Computed values

InGaZnO4 (amorphous), O atom (bonded to 2 In, 1 Ga and 1 Zn at 1.96 to 2.23 Å), melt-quench model no. 2, without defects by DFT (r2SCAN) (remark: such values missed their lab check; a learned potential made the glass) => C_Q(¹⁷O) 2.19 MHz, asymmetry η_Q of the quadrupole coupling tensor 0.54
breaking of the Si-O bond in a cluster model of SiO2, Si(OSiH3)(OH)2-OH, on reaction with HF in the aqueous phase, extra explicit waters: 3, etchant: 1 M, mechanism: associative, path: alternative to the lowest found by ωB97M-V/C-PCM//B3LYP-D4 (remark: this method missed its lab check) => largest free energy barrier at 25 °C measured from the reactants or any preceding minimum 73.7 kJ/mol
gaseous TaCl4(NMe2), name: tetrachloro(dimethylamido)tantalum by ωB97M-V//ωB97X-D3(BJ) (remark: not checked against measurements) => IE_v 9.75 eV, AIE 8.55 eV, vertical electron affinity EA_v 1.84 eV, adiabatic electron affinity 2.13 eV, first VDE of the corresponding monoanion 2.51 eV
gaseous Ir(py), name: (pyridine)iridium by ωB97M-V//ωB97X-D3(BJ) (remark: not checked against measurements; a ground state's spin is unsure) => adiabatic electron affinity (optimised anion fragmented but still loosely held together) 0.51 eV